DFT results

Within r²SCAN, NbWTi2O8 (Pm) is found to have a cell volume per atom of 11.0 A^3/atom.